With the mean of r²SCAN and BEEF-vdW, we obtain for O<sub>2</sub> on (0001)-oriented cobalt with an oxygen adlayer of 1/4 monolayer (remark: may be unconverged) a work function prior to adsorption of O<sub>2</sub> of 5.73 eV.
Calculations on O2 on a monolayer of Re on Ru(0001) at -2.95% strain, with oxygen at 3/4 ML with BEEF-vdW (Quantum ESPRESSO) (remark: may be unconverged) yield a work function prior to adsorption of O<sub>2</sub> of 6.66 eV.
With the mean of r²SCAN and BEEF-vdW, we obtain for O<sub>2</sub> on clean Ru(0001) under +8% strain (remark: may be unconverged) a work function prior to adsorption of O<sub>2</sub> of 4.73 eV.
Calculations on O<sub>2</sub> on O-precovered Os(0001) (θ<sub>O</sub> = 3/8 ML, O adjacent to the pair) with HSE06 (VASP) (remark: may be unconverged) yield a work function prior to adsorption of O<sub>2</sub> of 5.60 eV.